We ran rev-vdW-DF2 on the band of the O-H stretch of hydrogen-bonded OH bonded to Si (the higher in wavenumber of 2 such; 2 modes per cell) at the reacting site before the step O-H* + (O)2Hf(C5H5)(NMe2)* → (O)3Hf(C5H5)* + HNMe2 (earlier: HfCp(NMe2)3 binds at O-H and loses NMe2 as HNMe2, then the grafted group loses NMe2 as HNMe2 to another O-H) on amorphous SiO2 surface with 4.1 OH groups per nm² (1.5 nm² cell) (remark: such values missed their lab check in r2SCAN+rVV10; one small patch, and a learned potential made the glass) and found that its harmonic wavenumber (intensity-weighted mean) is 3449 cm-1.